Calculated properties

(1 1 0) chalcopyrite GaInAs₂ surface, 8.3 Å film
functional: r2SCAN
surface energy γ: 0.6 J m⁻²

(11-20) rhombohedral GaHf₂N surface (space group R3m, rhombohedral), 9.5 Å film
functional: PBEsol
surface energy γ: 2.1 J m⁻²

TiNb3C2P2 (space group P3m1), (11-20) surface, 8.1 Å film
functional: HSE06
remark: doubtful: it includes the strain energy of another functional's geometry
surface energy γ: 2.7 J m⁻²

(1 0 0) tetragonal Cr₄V₅ surface (space group I4/mmm, tetragonal), 8.7 Å film
functional: LDA
remark: doubtful: it includes the strain energy of another functional's geometry
surface energy γ: 4.1 J m⁻²

(11-20) rhombohedral Ga₂CuPt₄La surface (space group R-3m, rhombohedral), 4.2 Å film
functional: r2SCAN
surface energy γ: 1.3 J m⁻²

(0 1 0) orthorhombic Pd₂CoHf₆ surface (space group Amm2, orthorhombic), 6.9 Å film
functional: HSEsol
remark: doubtful: it includes the strain energy of another functional's geometry
surface energy γ: 1.7 J m⁻²

TlCdCrCl6 (space group P312), (11-20) surface, 9.7 Å film
functional: MACE-MPA-0 (machine-learned potential)
surface energy γ: 0.2 J m⁻²

RbMgMnCl6 (space group C2), (100) surface, 13.0 Å film
functional: PBEsol
surface energy γ: 0.1 J m⁻²

Zn5SSe2Te2 (space group I-4m2), (100) surface, 4.1 Å film
functional: r2SCAN+D4
surface energy γ: 0.4 J m⁻²

(11-20) hexagonal ZrHfB₄ surface (space group P6/mmm, hexagonal), 4.7 Å film
functional: BEEF-vdW
remark: doubtful: it includes the strain energy of another functional's geometry
surface energy γ: 3.5 J m⁻²

(1 0 0) tetragonal Ti₂ZrScP₂ surface (space group I4mm, tetragonal), 3.7 Å film
functional: MACE-MPA-0 (machine-learned potential)
surface energy γ: 1.7 J m⁻²

YbGa2Al2 (space group I4/mmm), (100) surface, 6.2 Å film
functional: SevenNet-0 (machine-learned potential)
surface energy γ: 0.7 J m⁻²

(1 0 0) orthorhombic Cd₃Mg₂S₃Se₂ surface (space group Imm2, orthorhombic), 4.2 Å film
functional: PBEsol
surface energy γ: 0.4 J m⁻²

(1 1 0) cubic Nb₃Ti surface (space group Fm-3m, cubic), 9.2 Å film
functional: MACE-MPA-0 (machine-learned potential)
surface energy γ: 1.9 J m⁻²

(0 0 1) orthorhombic zinc oxide surface (space group Pnma, orthorhombic), 13.0 Å film
functional: LDA
remark: doubtful: it includes the strain energy of another functional's geometry
surface energy γ: 0.8 J m⁻²

(11-20) rhombohedral Cu₂NiBa surface (space group R-3m, rhombohedral), 8.3 Å film
functional: BLYP
remark: doubtful: it includes the strain energy of another functional's geometry
surface energy γ: 0.8 J m⁻²

ferberite (iron tungstate), (0 0 1) slab, 9.8 Å film
functional: HSE06
remark: doubtful: it includes the strain energy of another functional's geometry
surface energy γ: 0.8 J m⁻²

KLiCu2Cl4 (space group I222), (001) surface, 16.0 Å film
functional: PBEsol
surface energy γ: 0.1 J m⁻²

(0 0 1) orthorhombic CuTiB surface (space group Cmcm, orthorhombic), 4.5 Å film
functional: PET-OMAD-S (machine-learned potential)
surface energy γ: 2.9 J m⁻²

(1 0 0) tetragonal VTaO₅ surface (space group P4/n, tetragonal), 6.8 Å film
functional: MS1
remark: doubtful: it includes the strain energy of another functional's geometry
surface energy γ: 0.6 J m⁻²

(0 1 0) orthorhombic Mo₄NbTi surface (space group Cmmm, orthorhombic), 14.3 Å film
functional: SG4
remark: doubtful: it includes the strain energy of another functional's geometry
surface energy γ: 4.1 J m⁻²

TiGa (space group I41/amd), (001) surface, 14.4 Å film
functional: HSE06
remark: doubtful: it includes the strain energy of another functional's geometry
surface energy γ: 1.5 J m⁻²

(1 0 0) tetragonal MnFe₂GeN surface (space group I4/mcm, tetragonal), 5.1 Å film
functional: PBEsol
remark: not the ground state
surface energy γ: 1.9 J m⁻²

(1 0 0) tetragonal In₂Ir₂Sr surface (space group P4/nmm, tetragonal), 6.7 Å film
functional: HSE06
remark: doubtful: it includes the strain energy of another functional's geometry
surface energy γ: 1.1 J m⁻²